Task: estimate the PBE result for TiGe₂O₆ in C2, monoclinic.
Answer: cell length a 9.662 Å, b-axis lattice constant 5.107 Å, unit-cell parameter c 5.875 Å, density 3.313 g/cc, average nearest-neighbor distance 1.767 Å and interaxial angle β in the conventional cell 91.53 degrees

Task: estimate the PBEsol result for a N dopant on an O site (NO) (5-fold site) in YBaCuFeO₅ in P4mm, tetragonal (5% N-doped).
Answer: cell length a 3.857 Å, unit-cell parameter c 7.470 Å, mean distance between the dopant and the closest atom 1.716 Å and relative change in volume per atom -0.652 %

Task: estimate the PBEsol result for a S dopant on a Cl site (SCl) (next to 6 K) in K₂NaCl₃ in P-3m1, trigonal (1 of 12 replaced).
Answer: cell length a 4.229 Å, unit-cell parameter c 10.70 Å, mean dopant–neighbour distance over the 6 closest atoms 3.138 Å and relative change in volume per atom 0.580 %

Q: What does r2SCAN give for a Ru dopant on an Ir site (RuIr) in IrPtSi₂ in Pmn2₁, orthorhombic (25% Ru-doped)?
A: The cell length a is 3.473 Å, the b-axis lattice constant is 5.467 Å, the unit-cell parameter c is 6.116 Å, the mean dopant–neighbour distance over the 10 closest atoms is 2.638 Å and the relative change in volume per atom is -0.547 %.

Q: What does r2SCAN give for a free-standing 2D crystal of Sb₂Te₃?
A: The cell length a is 4.294 Å and the vertical distance between the top and bottom atoms is 7.370 Å.

Task: estimate the r2SCAN result for a Se dopant on a P site (SeP) in 2H-AlP (1 of 18 replaced).
Answer: cell length a 3.881 Å, unit-cell parameter c 6.319 Å, mean dopant–neighbour distance over the 4 closest atoms 2.520 Å and relative change in volume per atom 0.548 %

Task: estimate the r2SCAN result for a Se dopant on a Br site (Se_Br) in Mg₂VBr₆ in P-31m, trigonal (16.7% Se-doped).
Answer: cell length a 6.599 Å, unit-cell parameter c 5.922 Å, mean dopant–neighbour distance over the 3 closest atoms 2.551 Å and relative change in volume per atom -1.874 %

Q: What does PBE+D3(BJ) give for a Nb dopant on a Mo site (NbMo) in SnMoS₄ in P-6m2, hexagonal (1 of 4 replaced)?
A: The cell length a is 3.388 Å, the unit-cell parameter c is 11.80 Å, the mean dopant–neighbour distance over the 6 closest atoms is 2.488 Å and the relative change in volume per atom is 0.495 %.